Calculated properties

* Hg₄S₂SeTe (space group Cm): DFT-LDA (remark: doubtful: it includes the strain energy of another functional's geometry) formation enthalpy -0.24 eV atom⁻¹
* Bi₂CaMg₂ (space group P3̄m1): PW91 formation enthalpy -0.59 eV atom⁻¹
* GaAl3P3As (space group R3m): DFT (PBEsol) (remark: doubtful: it includes the strain energy of another functional's geometry) formation enthalpy -0.49 eV atom⁻¹
* Ge₂Sb₄Se₃Te₅ (space group Cm), two-dimensional crystal, layer count 1: DFT-LDA (remark: doubtful: it includes the strain energy of another functional's geometry) formation enthalpy -0.08 eV atom⁻¹